Calculated properties

Compound	System	Functional	Remark	Quadrupole coupling C_Q of ¹⁷O [MHz]
amorphous In-Ga oxide (In:Ga = 2:1)	O atom (bonded to 3 In and 1 Ga; 2.85 Å from the defect) at an O vacancy holding two H (charge +2; as one H on metal and a hydroxyl; the missing O was bonded to 1 In and 2 Ga; nearest metals Ga at 1.8 Å, Ga at 2.0 Å, In at 2.6 Å, In at 3.3 Å and In at 3.3 Å)	LAK on r²SCAN geometries	such values missed their lab check; a learned potential made the glass; includes a lasting rearrangement of the glass	2.09
amorphous Ga-Zn oxide (Ga:Zn = 1:5)	O atom (bonded to 4 Zn at 1.92 to 2.01 Å), defect-free, quenched sample 3	HSE06 on r²SCAN geometries	such values missed their lab check; a learned potential made the glass	2.41